Simulation summary

| crystal | space group | method | D(E) averaged from about 0.4 eV below to about 0.4 eV above E_F [states/eV per atom] |
|---|---|---|---|
| Hf3WO8 | P2 | DFT (LDA) | 0.514 |